Formula, Space group, System, Functional, Remark, Result
Mg3N6Te2, C2/m, (131) surface, r2SCAN+rVV10, may be polar, surface energy σ 0.92 J/m2
Co2NbAl intermetallic, Cmcm, -, r²SCAN, -, computed band gap Eg 0.00 eV
SrNaSiTe, P-4, -, r2SCAN+rVV10, -, computed band gap Eg 0.62 eV
MgTi4N5 (magnesium titanium nitride), Immm, Cu in dilute solid solution, r²SCAN, -, solution enthalpy ΔH_sol of copper 1.99 eV; ΔH_sol(Cu) at saturation 1.99 eV; change in supercell volume due to one Cu atom 0.9 Å^3; change in heat of solution ΔH_sol on going from the elemental reference to saturation 0.00 eV